Within rVV10, a 2D slab of cadmium iodide (R-3m) (number of layers: 3) is found to have a hole effective mass mh* harmonically averaged over directions of 0.603 m_0.

Sc₆SiSe₃S₂(010) (C2/m) (d_slab = 16.8 Å) was studied in DFT (r2SCAN), where its work function Φ equals 2.83 eV.

Within r2SCAN+rVV10, a neutral vacancy on the Ag sublattice in Mg₅Ag₂Zn (Pbam) (supercell of 32 atoms) is found to have a DOS within ~0.4 eV of EF of 0.280 states/eV per atom.

perovskite strontium hafnium sulfide (Pnma) was studied in PET-OMat-S+D3(BJ) (machine-learned potential), where its volume equals 22.7 Å3/atom.

Within DFT (LDA), CmAs(001) (Fm-3m) (d_slab = 8.7 Å) (remark: doubtful: it includes the strain energy of another functional's geometry) is found to have a surface energy γ of 0.90 J m⁻².

In substituting for Sn (next to 1 Ge and 3 Sn) in SnGe2 (Cm) (1 in 12) was studied in vdW-DF2 (remark: doubtful: the average over energy may be far from the value at the Fermi level itself, and can even change the other way), where its DOS within ~0.4 eV of EF equals 0.113 states/eV per atom.

Within BEEF-vdW, a (010)-oriented film of copper germanium telluride (about 13 Å thick, with sulfur in place of the outermost tellurium) is found to have a computed VBM–CBM gap of 0.00 eV.

Sr₂HgAsSb(110) (Cmc2₁) (d_slab = 8.8 Å) was studied in DFT (r2SCAN), where its surface energy γ equals 0.73 J m⁻².

Within HSE06+D3(BJ), a neutral Se antisite on the S site (next to 3 Ta) in HfTaS₂Se₂ (P3m1) (pure-element reservoirs, 24-atom supercell) (remark: doubtful: it includes the strain energy of another functional's geometry) is found to have a ΔEf of 0.35 eV.

Ca4CuGa (I422) was studied in TASK, where its DOS within ~0.4 eV of EF equals 0.735 states/eV per atom.

Ag₂Pd₃Sn (C2/m) was studied in PET-OMAD-S (machine-learned potential), where its volume equals 16.0 Å3/atom.

Within BEEF-vdW, Sn2Si5C6Ge (R3m) is found to have a DOS within ~0.4 eV of EF of 0.091 states/eV per atom.

Within vdW-DF2, Ag substituting for Zn (site 3 of 3) in SrZn11 (I41/amd) (1 in 22) (remark: doubtful: it includes the strain energy of another functional's geometry) is found to have a substitution energy of -0.05 eV.

Within PET-MAD-S 1.6 (machine-learned potential), AgAl₆ (R-3m) is found to have a Hill-averaged shear modulus GH of 36.15 GPa, an isotropic Young's modulus in the Voigt–Reuss–Hill (VRH) scheme of 95.57 GPa, a C11 of 136.6 GPa, a C12 of 64.36 GPa, a C13 of 64.70 GPa and a C33 of 144.5 GPa.

Within hybrid DFT (HSE06), Au₂Zn₂In(100) (P4/mbm) (d_slab = 3.9 Å) is found to have a DOS within ~0.2 eV of EF of 0.286 states/eV per atom.

Within SOGGA, a (11-20)-oriented film of Pt₂Zn₄AlSi (thickness ≈ 10 Å, indices referred to the ordered cell) is found to have a work function Φ of 4.73 eV.